Mg₂Cu₃P in R3̄m by HSE06 hybrid DFT -> DOS within ~0.2 eV of E_F 0.241 states/eV per atom
Zr₂NiSn in P2₁/m by PBEsol+DMFT -> max. long-lived d moment (PM state) 0.069 μB, largest instantaneous d-shell moment m_inst 1.063 μB, quasiparticle mass renormalization 1.078
Eu₂Pd₃ in Immm by DFT (PBEsol) -> lowest optical phonon frequency at Γ (imaginary shown as negative) 60.90 cm^-1
NbRu₅Si₄ in P4/mmm by HSE06 hybrid DFT (remark: doubtful) -> DOS within ~0.2 eV of E_F 0.288 states/eV per atom
AuSn in I4/mmm by HSEsol (remark: doubtful) -> avg. Fermi velocity v_F 12.14 10⁵ m/s
Be₂CdZn₂S₅ in R3m, at 12 GPa by DFT-LDA -> computed smallest direct gap 2.143 eV
In5GaP6 in P3m1 by DFT-LDA (remark: doubtful: it includes the strain energy of another functional's geometry) -> formation energy from the elements -0.22 eV atom⁻¹
LuZnPO in R3̄m by DFT (PBEsol) (remark: doubtful) -> mean high-frequency relative permittivity 8.851, orientation-averaged phonon thermal conductivity at 300 K 6.049 W/(m K), κ_ph(300 K) perpendicular to the c axis 6.989 W/(m K), c-axis component of the lattice thermal conductivity tensor at 300 K 4.169 W/(m K), κ_l,avg (300 K, no isotope scattering) 6.159 W/(m K), directionally averaged long-wavelength refractive index 2.975